Simulation summary

r²SCAN gives a neutral Si interstitial in Ca3Cu4Si2 (C2/m) (27-atom cell, from the pure elements) a defect formation energy of 0.19 eV.
r2SCAN+D4 predicts that the neutral Al vacancy (V_Al) (site 2 of 4) in InGaAl₄P₆ (P3m1, no. 156) (36-atom cell, chemical potentials of the pure elements) (remark: doubtful: it includes the strain energy of another functional's geometry) has a defect formation energy of 5.51 eV.